DFT results

r2SCAN run on Mg2Cd3SSe4 in R3m finished: effective mass of electrons = 0.15 m₀
PBEsol run on Li8Te3SeO16 in P2 finished: effective mass of electrons = 0.74 m₀
mBJ run on Ba2Sr2PbGeS8 in Pm (remark: doubtful) finished: effective mass of electrons = 0.98 m₀
r2SCAN run on Al2Si2SO5 in Cm (remark: doubtful) finished: effective mass of electrons = 1.16 m₀
SCAN+rVV10 run on RbKC2 in Pnma finished: effective mass of electrons = 1.31 m₀
rev-vdW-DF2 run on Hf2PtSe4TeS in Cm (remark: doubtful: the gap is so narrow that the bands may be inverted) finished: effective mass of electrons = 0.42 m₀
r2SCAN run on Sn2PbGe2STe4 in P1 finished: effective mass of electrons = 0.22 m₀
LDA run on RbSrSb (rubidium strontium antimonide) in P4/nmm finished: effective mass of electrons = 0.20 m₀